r²SCAN predicts that ZB InAs has a shortest As–In distance around As (×4) of 2.65 Å.